DFT results

orthorhombic NbRu3O8 (space group Cmmm) (uniaxially strained by -4.5% along [100], zero transverse strain) was studied in revPBE, where its density of electronic states g(E) within roughly 0.4 eV on either side of the Fermi level equals 0.547 states/eV per atom, its elastic strain energy equals 37.03 meV atom⁻¹ and its applied uniaxial stress (σ > 0 for tension) equals -24.84 GPa.
Within PBEsol, WFeCu2Sb2 (space group P4mm) (+3% uniaxial strain along [110]) (remark: doubtful: the average over energy may be far from the value at the Fermi level itself, and can even change the other way) is found to have a density of electronic states g(E) within roughly 0.4 eV on either side of the Fermi level of 0.729 states/eV per atom.
Within r2SCAN, tetragonal La3Ta2N3O4 (space group I-4m2) ([110] axis strained uniaxially by -0.75%) is found to have a density of electronic states g(E) within roughly 0.4 eV on either side of the Fermi level of 0.255 states/eV per atom, an elastic strain energy of 0.509 meV atom⁻¹ and an applied uniaxial stress (σ > 0 for tension) of -1.520 GPa.
Within PBEsol, SrLa2Cu2O6 (space group I4/mmm) (-1% uniaxial strain along [100]) is found to have a density of electronic states g(E) within roughly 0.4 eV on either side of the Fermi level of 0.165 states/eV per atom, an elastic strain energy of 0.987 meV atom⁻¹ and an applied uniaxial stress (σ > 0 for tension) of -2.292 GPa.
orthorhombic MnFeNi2P2 (space group Pmn2_1) ([100] axis strained uniaxially by -2%) was studied in LDA, where its density of electronic states g(E) within roughly 0.4 eV on either side of the Fermi level equals 0.723 states/eV per atom, its spin polarisation of the electronic states near the Fermi level equals -51.39 % and its largest local magnetic moment (spin contribution) equals 2.405 μB.
Within PBEsol, trigonal HfTi2Mo3N6 (space group P3m1) (biaxially strained by +0.8% in the (0001) plane) is found to have a density of electronic states g(E) within roughly 0.4 eV on either side of the Fermi level of 0.405 states/eV per atom, an elastic strain energy of 2.249 meV atom⁻¹ and an average in-plane stress (σ_xx + σ_yy)/2 (tensile > 0) of 4.597 GPa.
trigonal WMoIr3Al7 (space group P312) was studied in r2SCAN, where its density of electronic states g(E) within roughly 0.4 eV on either side of the Fermi level equals 0.591 states/eV per atom.
Within PBEsol, orthorhombic Hf3NbO8 (space group Cmmm) (remark: doubtful) is found to have a density of electronic states g(E) within roughly 0.4 eV on either side of the Fermi level of 0.338 states/eV per atom.
MnFe2Pd4Ni5 (space group Pmm2) (+2% biaxial strain in the (001) plane) was studied in PW91, where its density of electronic states g(E) within roughly 0.4 eV on either side of the Fermi level equals 0.828 states/eV per atom, its spin polarisation of the electronic states near the Fermi level equals -45.61 % and its largest local magnetic moment (spin contribution) equals 3.532 μB.
Within PBE, hexagonal Ta4Ru2C3N3 (space group P-62m) (biaxially strained by +1.5% in the (10-10) plane) (remark: doubtful) is found to have a density of electronic states g(E) within roughly 0.4 eV on either side of the Fermi level of 0.563 states/eV per atom.
rhombohedral LiMgZnMn3O8 (space group R3m) was studied in PBEsol, where its density of electronic states g(E) within roughly 0.4 eV on either side of the Fermi level equals 0.237 states/eV per atom, its spin polarisation of the electronic states near the Fermi level equals -80.32 % and its largest local magnetic moment (spin contribution) equals 2.198 μB.
trigonal W3Mo5N8 (space group P-3m1) was studied in PBE, where its density of electronic states g(E) within roughly 0.4 eV on either side of the Fermi level equals 0.388 states/eV per atom.
Pd2TeSe3 (space group P21) (+2.4% biaxial strain in the (010) plane) was studied in PBEsol, where its density of electronic states g(E) within roughly 0.4 eV on either side of the Fermi level equals 0.552 states/eV per atom, its elastic strain energy equals 6.811 meV atom⁻¹ and its average in-plane stress (σ_xx + σ_yy)/2 (tensile > 0) equals 2.293 GPa.
Within r2SCAN, orthorhombic TaRuSi (space group Ima2) (biaxially strained by +2% in the (001) plane) is found to have a density of electronic states g(E) within roughly 0.4 eV on either side of the Fermi level of 0.655 states/eV per atom, an elastic strain energy of 13.29 meV atom⁻¹ and an average in-plane stress (σ_xx + σ_yy)/2 (tensile > 0) of 7.195 GPa.
Within MS2, trigonal Pt4S3Se5 (space group P3m1) (+4.5% shear, axes [0001] and [1-100]) is found to have a density of electronic states g(E) within roughly 0.4 eV on either side of the Fermi level of 0.161 states/eV per atom.
Within r2SCAN+rVV10, orthorhombic NbW2MoS8 (space group Pmm2) (biaxially strained by -1% in the (010) plane) is found to have a density of electronic states g(E) within roughly 0.4 eV on either side of the Fermi level of 0.219 states/eV per atom.
monoclinic IrCu3Al8 (space group C2) was studied in r2SCAN, where its density of electronic states g(E) within roughly 0.4 eV on either side of the Fermi level equals 0.326 states/eV per atom.
trigonal SnSi7C4Ge4 (space group P3m1) was studied in rev-vdW-DF2, where its density of electronic states g(E) within roughly 0.4 eV on either side of the Fermi level equals 0.261 states/eV per atom.
orthorhombic Co2NiSi6 (space group Cmcm) was studied in PBEsol, where its density of electronic states g(E) within roughly 0.4 eV on either side of the Fermi level equals 0.268 states/eV per atom.
Within r2SCAN+rVV10, trigonal Sn4Ge7Si (space group P3m1) (biaxially strained by +1.6% in the (0001) plane) is found to have a density of electronic states g(E) within roughly 0.4 eV on either side of the Fermi level of 0.105 states/eV per atom.
orthorhombic Ti2CN (space group Cmmm) was studied in r2SCAN, where its density of electronic states g(E) within roughly 0.4 eV on either side of the Fermi level equals 0.307 states/eV per atom.
trigonal Ga6NP3Sb2 (space group P3m1) was studied in SCAN (remark: doubtful), where its density of electronic states g(E) within roughly 0.4 eV on either side of the Fermi level equals 0.068 states/eV per atom.
trigonal Ag2CuSn (space group P3m1) was studied in LAK (remark: doubtful), where its density of electronic states g(E) within roughly 0.4 eV on either side of the Fermi level equals 0.344 states/eV per atom.
Within LDA (VWN), monoclinic Ti4Ni4GeSi3 (space group Pm) is found to have a density of electronic states g(E) within roughly 0.4 eV on either side of the Fermi level of 0.541 states/eV per atom.